First-principles data

formula & space group & case & functional & substitution energy [eV] \\
\hline
Mo$_{2}$W & No. 139 & niobium on the tungsten site, 1/9 substitution & DFT-PBEsol & -0.41 \\